purple plague (Al2Au) in Fm-3m, No. 225; DFT (r2SCAN); mass per unit volume: 7.68 g/cc; energy relative to the most stable decomposition products: -183 meV atom⁻¹; crystal binding energy relative to isolated atoms: 4.02 eV per atom; N(E_F): 0.29 per eV per atom; vs experimental value: density 7.5 g/cm³ (C1)